DFT results

[r2SCAN+rVV10] BiThTe (space group P4/nmm): interband imaginary permittivity ε″ at 3 eV = 16, interband imaginary permittivity ε″ at 5 eV = 11